First-principles data

Within optPBE-vdW, In₈PAs₃Sb₄ in Pmm2 is found to have an isotropic shear modulus μ (Hill approximation) of 20.36 GPa, an E_VRH of 52.48 GPa, a Poisson's ratio (Hill) of 0.289 and an empirical Vickers hardness estimate of 3.074 GPa.
NiAl₅ in P4/mmm was studied in MACE-MPA-0 (machine-learned potential), where its isotropic shear modulus μ (Hill approximation) equals 33.62 GPa, its E_VRH equals 90.74 GPa, its elastic modulus C11 equals 146.0 GPa, its elastic modulus C12 equals 86.83 GPa, its elastic modulus C13 equals 77.14 GPa and its elastic modulus C33 equals 132.9 GPa.
marcasite iron disulphide was studied in DFT (PBEsol), where its isotropic shear modulus μ (Hill approximation) equals 140.0 GPa, its E_VRH equals 331.0 GPa, its Poisson's ratio (Hill) equals 0.182, its longitudinal wave velocity of the polycrystalline aggregate equals 8.392 km s⁻¹, its transverse sound velocity v_t of the polycrystalline aggregate equals 5.232 km s⁻¹ and its θ_D from elastic constants equals 730.3 K. In the lab, FeS2 (Pa-3) shows a Debye temperature of 630 K (calorimetric, Debye fit near T/theta = 0.3). In the lab, FeS2 (pyrite, Pa-3) shows a shear modulus of 125.7 GPa (298 K, isotropic average), a Young's modulus of 299.9 GPa, a Poisson's ratio of 0.16 (isotropic mean value for mineral), a longitudinal speed of sound of 8000 m/s, or 8 km/s (average for the mineral) and a transverse speed of sound of 5030 m/s.
Within DFT (PBEsol), SnGe2Si3N8 in Cc is found to have an isotropic shear modulus μ (Hill approximation) of 92.95 GPa, an E_VRH of 238.6 GPa, a highest Γ-point phonon frequency of the simulation cell of 1004 1/cm, an enthalpy of mixing ΔH_mix from the Cc end members Ge₃Si₃N₈ and Sn₃Si₃N₈ of 3.437 meV per atom, a Poisson's ratio (Hill) of 0.283 and an empirical Vickers hardness estimate of 14.04 GPa.
Within MEAM (force field), Mo₂Pd₃ in I4/mmm (remark: doubtful: it relaxed to a cell whose proportions differ from the given one's by over 8%) is found to have an isotropic shear modulus μ (Hill approximation) of 62.29 GPa, an E_VRH of 171.6 GPa, an elastic modulus C11 of 304.7 GPa, an elastic modulus C12 of 182.1 GPa, an elastic modulus C13 of 211.4 GPa and an elastic modulus C33 of 275.5 GPa.
Zn3Ga2Sn3N8 in P-4 was studied in DFT (PBEsol), where its isotropic shear modulus μ (Hill approximation) equals 72.31 GPa, its E_VRH equals 187.8 GPa, its elastic modulus C11 equals 209.8 GPa, its elastic modulus C12 equals 130.0 GPa and its elastic modulus C13 equals 127.9 GPa.
Within PET-OMat-S (machine-learned potential), Fe₆GaSi in P4/mmm is found to have an isotropic shear modulus μ (Hill approximation) of 64.82 GPa, an E_VRH of 170.3 GPa, an elastic modulus C11 of 291.0 GPa, an elastic modulus C12 of 28.58 GPa, an elastic modulus C13 of 139.1 GPa and an elastic modulus C33 of 176.1 GPa.
Pt₂Ag₇ in P6̄2m was studied in EAM (force field), where its isotropic shear modulus μ (Hill approximation) equals 36.17 GPa, its E_VRH equals 98.74 GPa, its elastic modulus C11 equals 176.0 GPa, its elastic modulus C12 equals 95.65 GPa, its elastic modulus C13 equals 82.09 GPa and its elastic modulus C33 equals 228.0 GPa.
Within DFT (PBEsol), Sr₂SiGeH₁₂ in R3̄m is found to have an isotropic shear modulus μ (Hill approximation) of 24.30 GPa, an E_VRH of 61.95 GPa, an elastic modulus C11 of 86.32 GPa, an elastic modulus C12 of 22.97 GPa, an elastic modulus C13 of 10.82 GPa and an elastic modulus C33 of 161.0 GPa.
Be₄FeSi in F4̄3m was studied in DFT-LDA, where its isotropic shear modulus μ (Hill approximation) equals 173.2 GPa, its E_VRH equals 400.7 GPa, its elastic modulus C11 equals 459.1 GPa and its elastic modulus C12 equals 62.07 GPa.
Within PET-OMAD-S (machine-learned potential), HfTiV₁₀ in C2/m is found to have an isotropic shear modulus μ (Hill approximation) of 26.46 GPa, an E_VRH of 74.95 GPa, a highest Γ-point phonon frequency of the simulation cell of 269.6 1/cm, a Poisson's ratio (Hill) of 0.416, a longitudinal wave velocity of the polycrystalline aggregate of 5.016 km s⁻¹ and a transverse sound velocity v_t of the polycrystalline aggregate of 1.899 km s⁻¹.
Within MACE-MPA-0 (machine-learned potential), Ba₄Ir₂O₉ in P3̄m1 is found to have an isotropic shear modulus μ (Hill approximation) of 41.01 GPa, an E_VRH of 103.9 GPa, an elastic modulus C11 of 141.2 GPa, an elastic modulus C12 of 55.21 GPa, an elastic modulus C13 of 48.44 GPa and an elastic modulus C33 of 96.39 GPa.
Ca₄Ir₄Ru₃Au in P2/m was studied in PET-OMat-S (machine-learned potential), where its isotropic shear modulus μ (Hill approximation) equals 45.52 GPa, its E_VRH equals 122.9 GPa, its highest Γ-point phonon frequency of the simulation cell equals 234.6 1/cm, its Poisson's ratio (Hill) equals 0.350, its longitudinal wave velocity of the polycrystalline aggregate equals 4.293 km s⁻¹ and its transverse sound velocity v_t of the polycrystalline aggregate equals 2.060 km s⁻¹.
Within EAM (force field), TaCu₅ in P4/mmm is found to have an isotropic shear modulus μ (Hill approximation) of 39.67 GPa, an E_VRH of 107.6 GPa, an elastic modulus C11 of 172.3 GPa, an elastic modulus C12 of 65.89 GPa, an elastic modulus C13 of 125.0 GPa and an elastic modulus C33 of 201.5 GPa.
Within DFT (PBEsol), Cs₂TaBrCl₃I₂ in Fmm2 is found to have an isotropic shear modulus μ (Hill approximation) of 6.16 GPa, an E_VRH of 15.54 GPa, a highest Γ-point phonon frequency of the simulation cell of 310.4 1/cm, an enthalpy of mixing ΔH_mix from the I4/mmm end members Cs₂TaCl₄I₂ and Cs₂TaBr₄I₂ of 1.215 meV per atom, a Poisson's ratio (Hill) of 0.261 and a longitudinal wave velocity of the polycrystalline aggregate of 2.009 km s⁻¹.
Within PET-MAD-S 1.6 (machine-learned potential), Li₂Al₂SeS₃ in C2 is found to have an isotropic shear modulus μ (Hill approximation) of 23.64 GPa, an E_VRH of 60.41 GPa, a highest Γ-point phonon frequency of the simulation cell of 430.9 1/cm, an enthalpy of mixing ΔH_mix from the I4̄2d end members LiAlS₂ and LiAlSe₂ of 3.018 meV per atom, a Poisson's ratio (Hill) of 0.278 and a longitudinal wave velocity of the polycrystalline aggregate of 5.609 km s⁻¹.
Na₂CdGeO₄ in I4̄ was studied in MACE-MPA-0 (machine-learned potential), where its isotropic shear modulus μ (Hill approximation) equals 21.84 GPa, its E_VRH equals 58.74 GPa, its elastic modulus C11 equals 94.01 GPa, its elastic modulus C12 equals 42.15 GPa, its elastic modulus C13 equals 57.53 GPa and its elastic modulus C33 equals 67.34 GPa.
Within MACE-MPA-0 (machine-learned potential), MgY2Au in P4/mmm is found to have an isotropic shear modulus μ (Hill approximation) of 24.57 GPa, an E_VRH of 63.78 GPa, an elastic modulus C11 of 87.41 GPa, an elastic modulus C12 of 47.33 GPa, an elastic modulus C13 of 42.38 GPa and an elastic modulus C33 of 54.37 GPa.
Y₂Au₂ZnHg₂ in Cm was studied in PET-MAD-S 1.6 (machine-learned potential), where its isotropic shear modulus μ (Hill approximation) equals 25.25 GPa, its E_VRH equals 68.61 GPa, its highest Γ-point phonon frequency of the simulation cell equals 179.2 1/cm, its enthalpy of mixing ΔH_mix from the C2/m end members Y₂Au₂Zn₃ and Y₂Au₂Hg₃ equals 0.375 meV per atom, its Poisson's ratio (Hill) equals 0.358 and its longitudinal wave velocity of the polycrystalline aggregate equals 3.172 km s⁻¹.
Within WC, InGaS2 in C2/c is found to have an isotropic shear modulus μ (Hill approximation) of 11.85 GPa, an E_VRH of 30.68 GPa, a Poisson's ratio (Hill) of 0.295, a longitudinal wave velocity of the polycrystalline aggregate of 3.015 km s⁻¹ and a transverse sound velocity v_t of the polycrystalline aggregate of 1.626 km s⁻¹.
Cr₄AgZnTe₄Se₄ in Imm2 was studied in PET-OMat-S (machine-learned potential), where its isotropic shear modulus μ (Hill approximation) equals 19.09 GPa, its E_VRH equals 51.62 GPa, its highest Γ-point phonon frequency of the simulation cell equals 255.6 1/cm, its enthalpy of mixing ΔH_mix from the F4̄3m end members Cr₄AgZnTe₈ and Cr₄AgZnSe₈ equals 17.81 meV per atom, its Poisson's ratio (Hill) equals 0.352 and its longitudinal wave velocity of the polycrystalline aggregate equals 3.754 km s⁻¹.
Zn₂Sn₂PBi₃ in C2 was studied in PET-OMAD-S (machine-learned potential), where its isotropic shear modulus μ (Hill approximation) equals 17.26 GPa, its E_VRH equals 45.79 GPa, its highest Γ-point phonon frequency of the simulation cell equals 326.3 1/cm, its Poisson's ratio (Hill) equals 0.327, its longitudinal wave velocity of the polycrystalline aggregate equals 3.095 km s⁻¹ and its transverse sound velocity v_t of the polycrystalline aggregate equals 1.571 km s⁻¹.
Cd₆Zn₄Se₂TeS₇ in Pm was studied in MACE-MPA-0 (machine-learned potential), where its isotropic shear modulus μ (Hill approximation) equals 16.25 GPa, its E_VRH equals 43.79 GPa, its highest Γ-point phonon frequency of the simulation cell equals 296.5 1/cm, its enthalpy of mixing ΔH_mix from the R3m end members Cd₃Zn₂SeTe₄ and Cd₃Zn₂SeS₄ equals 27.55 meV per atom, its Poisson's ratio (Hill) equals 0.348 and its longitudinal wave velocity of the polycrystalline aggregate equals 3.836 km s⁻¹.
Fe₃Co in P4/nmm was studied in SevenNet-l3i5 (machine-learned potential), where its isotropic shear modulus μ (Hill approximation) equals 79.58 GPa, its E_VRH equals 221.1 GPa, its elastic modulus C11 equals 410.5 GPa, its elastic modulus C12 equals 309.2 GPa, its elastic modulus C13 equals 304.3 GPa and its elastic modulus C33 equals 354.9 GPa.
Mg8La in I4/mmm was studied in SevenNet-0 (machine-learned potential) (remark: doubtful: it relaxed to a cell whose proportions differ from the given one's by over 8%), where its isotropic shear modulus μ (Hill approximation) equals 12.64 GPa, its E_VRH equals 34.00 GPa, its elastic modulus C11 equals 53.65 GPa, its elastic modulus C12 equals 26.41 GPa, its elastic modulus C13 equals 30.54 GPa and its elastic modulus C33 equals 47.70 GPa.
Te₄As₃PS₂ in Cm was studied in PET-OMAD-S+D3(BJ) (machine-learned potential), where its isotropic shear modulus μ (Hill approximation) equals 25.61 GPa, its E_VRH equals 66.16 GPa, its highest Γ-point phonon frequency of the simulation cell equals 273.9 1/cm, its enthalpy of mixing ΔH_mix from the R3̄m end members Te₂As₂S and Te₂P₂S equals 7.026 meV per atom and its Poisson's ratio (Hill) equals 0.291.
Within r2SCAN meta-GGA, CdAlAsSe in R3m is found to have an isotropic shear modulus μ (Hill approximation) of 28.40 GPa, an E_VRH of 74.12 GPa, an elastic modulus C11 of 103.9 GPa, an elastic modulus C12 of 40.87 GPa, an elastic modulus C13 of 38.89 GPa and an elastic modulus C33 of 126.2 GPa.
LaSeO3F in P-1 was studied in SevenNet-0 (machine-learned potential), where its isotropic shear modulus μ (Hill approximation) equals 15.18 GPa, its E_VRH equals 40.53 GPa, its Poisson's ratio (Hill) equals 0.335, its longitudinal wave velocity of the polycrystalline aggregate equals 3.933 km s⁻¹, its transverse sound velocity v_t of the polycrystalline aggregate equals 1.958 km s⁻¹ and its θ_D from elastic constants equals 241.3 K.
Ba₅Cd₆ in P6̄m2 was studied in PET-OMat-S (machine-learned potential), where its isotropic shear modulus μ (Hill approximation) equals 5.64 GPa, its E_VRH equals 15.42 GPa, its elastic modulus C11 equals 25.78 GPa, its elastic modulus C12 equals 17.30 GPa, its elastic modulus C13 equals 12.84 GPa and its elastic modulus C33 equals 37.16 GPa.
WRu₄Al₃ in I4/mmm was studied in MACE-MPA-0 (machine-learned potential), where its isotropic shear modulus μ (Hill approximation) equals 135.8 GPa, its E_VRH equals 348.2 GPa, its elastic modulus C11 equals 467.9 GPa, its elastic modulus C12 equals 179.3 GPa, its elastic modulus C13 equals 166.9 GPa and its elastic modulus C33 equals 435.6 GPa.
Within PET-OMAD-S (machine-learned potential), Sc₄Ru₂PdGa in R3̄m is found to have an isotropic shear modulus μ (Hill approximation) of 46.16 GPa, an E_VRH of 123.1 GPa, an elastic modulus C11 of 190.4 GPa, an elastic modulus C12 of 96.32 GPa, an elastic modulus C13 of 83.15 GPa and an elastic modulus C33 of 202.3 GPa.
TaNb₂Mo₁₃ in P4/mmm was studied in DFT (PBEsol), where its isotropic shear modulus μ (Hill approximation) equals 124.2 GPa, its E_VRH equals 322.2 GPa, its highest Γ-point phonon frequency of the simulation cell equals 273.1 1/cm, its enthalpy of mixing ΔH_mix from the Pm3̄m end members Nb₃Mo₁₃ and Ta₃Mo₁₃ equals -0.168 meV per atom, its Poisson's ratio (Hill) equals 0.297 and its longitudinal wave velocity of the polycrystalline aggregate equals 6.345 km s⁻¹.